* Ti2Ta3Nb3C4 (P3m1), -1.5% uniaxial strain along [0001], other dimensions held: SCAN electronic DOS in a window of about ±0.4 eV centered on the Fermi energy 0.511 states/eV per atom
* Mn4HgO8 (C2/m), on the lattice of Mn4ZnO8: DFT-PBE (remark: doubtful) electronic DOS in a window of about ±0.4 eV centered on the Fermi energy 0.403 states/eV per atom, DOS spin polarization near E_F 37.53 %
* LiC12 (P6/mmm): rev-vdW-DF2 electronic DOS in a window of about ±0.4 eV centered on the Fermi energy 0.126 states/eV per atom
* ordered Si1.5Ge0.5C (P63mc): TPSS electronic DOS in a window of about ±0.4 eV centered on the Fermi energy 0.260 states/eV per atom
* TiMoSi4 (P2/c): DFT-r2SCAN electronic DOS in a window of about ±0.4 eV centered on the Fermi energy 0.365 states/eV per atom
* ZrTa3C4 (C2/m): DFT-PBE electronic DOS in a window of about ±0.4 eV centered on the Fermi energy 0.288 states/eV per atom
* Mo7CrN8 (Cm), -1% biaxial strain in the (001) plane: DFT-r2SCAN electronic DOS in a window of about ±0.4 eV centered on the Fermi energy 0.414 states/eV per atom
* Mo2TiN3 (P2/m), on the lattice of Zr2TiN3: DFT-PBEsol electronic DOS in a window of about ±0.4 eV centered on the Fermi energy 0.739 states/eV per atom